DFT results

r2SCAN+D3(BJ) predicts that a sheet of HfPt2S6 (P-31m) (1 layer) has an ionisation energy of 6.46 eV.

DFT-LDA predicts that the (110) surface of NaLiSe (F-43m) (13.8 Å film) (remark: doubtful: the cells may differ in a second way, such as a distortion that only some of them made, so their differences needn't come from the stated change) has an ionisation energy of 4.46 eV.

HSE06 hybrid DFT gives a slab model of the (001) surface of TiO2 (~9 Å thick, outermost O replaced by Se) an ionisation energy of 7.27 eV.

r2SCAN+D3(BJ) gives a sheet of Bi3SbTe6 (Cm) (2 layers) (remark: doubtful) an ionisation energy of 5.05 eV.

HSE06 hybrid DFT gives an isolated sheet of rhombohedral GeBi2Te4 (No. 166) (1-layer slab) an ionisation energy of 5.52 eV.

DFT (PBEsol) gives an isolated sheet of Sn2Ge2Se3S (remark: doubtful) an ionisation energy of 4.72 eV.

HSE06@PBE gives an isolated sheet of MoSe2 an ionisation energy of 5.42 eV.

DFT-LDA gives an isolated sheet of monoclinic Bi2Sb4Te9 (No. 8) (2-layer-thick film) an ionisation energy of 4.95 eV.